DFT results

LDA predicts that FePt2Ni9 in P4/mmm, no. 123 (uniaxially strained by +2% along [001], zero transverse strain) has a DOS near E_F (about ±0.4 eV) of 1.417 states/eV per atom, a spin polarization near the Fermi level of -47.69 % and a highest spin magnetic moment among all atomic sites of 2.831 μ_B.